| formula | system | method | remark | Cl 2p3/2 BE (vs. E_vac of the adsorbate-free surface, one-point calibration to experiment) [eV] |
|---|---|---|---|---|
| bare anatase TiO2(101) | Cl atom (bonded to Si, and to Ti of the surface) of intact adsorbed SiMe3Cl, coverage 0.86 per nm² | r2SCAN ΔSCF on r2SCAN+rVV10 geometries | its lab check passed, but had no case like this; at best metastable, as a reacted form is lower | 205.17 |